Simulation summary

HfTiO4 (C2/m) by r2SCAN+D3(BJ)-ATM -> calculated direct band gap 3.766 eV
Li₄Cl₃Br(11-20) surface (R-3m, no. 166), 7.4-Å-thick slab by PBE -> calculated direct band gap 4.752 eV
Si(001) surface (C2/m, no. 12), 20.4 Å thick hydrogen-passivated film by HSE06@PBE -> calculated direct band gap 1.414 eV [experiment: bulk Si (diamond, Fd-3m): smallest direct gap = 3.4 eV (approximate)]
SnSSe (P2₁/m, no. 11) by HSE06@PBE -> calculated direct band gap 1.534 eV